Calculated properties

1. PbCa$_3$Se$_4$ in No. 139, neutral V$_{Se}$ center: r2SCAN+rVV10 net moment change per monovacancy (ΔM$_{vac}$) 0.00 Bohr magnetons
2. Gd$_2$BaO$_4$ in No. 62, neutral V$_{O}$ center: r2SCAN meta-GGA net moment change per monovacancy (ΔM$_{vac}$) 0.00 Bohr magnetons